[DFT (r2SCAN)] monoclinic MgAlGaSe2Te2 in C2 (remark: doubtful): electron effective mass = 0.39 m₀
[DFT (r2SCAN)] monoclinic LaYCu2S2Te2 in Pc: electron effective mass = 0.42 m₀
[MS1] monoclinic N2SI2 in P21/c: electron effective mass = 2.12 m₀
[DFT (LDA)] orthorhombic CsLi2Sb (cesium lithium antimonide) in Pmmn: electron effective mass = 0.20 m₀